1. trigonal YHfSbO6 [P312, no. 149]: SevenNet-0+D3(BJ) (machine-learned potential) c44 73.01 GPa, Poisson's ratio (Voigt–Reuss–Hill average) 0.305, longitudinal acoustic velocity (polycrystalline average) 5.855 km s⁻¹, polycrystalline transverse sound velocity 3.102 km s⁻¹, elastic-constant Debye temperature T_D 435.5 K
2. MgHfCuZn [F-43m]: optPBE-vdW c44 67.53 GPa, directionally averaged bare plasma frequency 5.290 eV, ρ_0λ averaged over transport directions 11.59 10⁻¹⁶ Ω m², Poisson's ratio (Voigt–Reuss–Hill average) 0.284, longitudinal acoustic velocity (polycrystalline average) 4.402 km s⁻¹, polycrystalline transverse sound velocity 2.417 km s⁻¹
3. tetragonal V2Ga [I4/mmm, no. 139]: PET-MAD-S 1.6 (machine-learned potential) c44 84.43 GPa, Poisson's ratio (Voigt–Reuss–Hill average) 0.335, longitudinal acoustic velocity (polycrystalline average) 5.703 km s⁻¹, polycrystalline transverse sound velocity 2.840 km s⁻¹, elastic-constant Debye temperature T_D 396.0 K
4. La2CF2 [P-3m1]: PET-MAD-S 1.6 (machine-learned potential) c44 50.80 GPa, Poisson's ratio (Voigt–Reuss–Hill average) 0.298, longitudinal acoustic velocity (polycrystalline average) 5.014 km s⁻¹, polycrystalline transverse sound velocity 2.691 km s⁻¹, elastic-constant Debye temperature T_D 340.9 K